DFT results

An O atom (neighbours Ga at 1.93 Å (which has 4 O), Ga at 1.96 Å (4 O), Ga at 1.97 Å (4 O), Ga at 2.13 Å (5 O); 2.21 Å from the defect) at an O vacancy (charge +2; the missing O was bonded to 2 Ga and 1 Zn; nearest metals Ga at 1.8 Å, Zn at 2.0 Å, Ga at 2.1 Å, Ga at 3.3 Å and Ga at 3.7 Å) in low-density non-crystalline InGaZnO₄ (mass density 5.53 g/cm³) (spectral broadening 1 eV, measured ZnO peak used as the energy calibration standard) was studied in LAK with a full core hole on r2SCAN geometries (remark: not checked against measurements; a learned potential made the glass), where its O K-edge XANES peak cross-section (only peak) equals 1.40 Mb.